formula	space group	system	functional	remark	energy relative to the unstrained structure [meV per atom]
NbTaC$_{2}$	P$\bar{6}$m2, hexagonal	+3% [11$\bar{2}$0] uniaxial strain	DFT-PBEsol	doubtful	0.343